Simulation summary

interstitial O at the Σ9(221)[1-10] STGB in CsCl-type RuAl, solute coverage of 1.25 nm⁻² by DFT (PBEsol) (remark: not checked against measurements) → E_seg at the most stable site vs. the same site type in bulk RuAl (negative if bound) -1.31 eV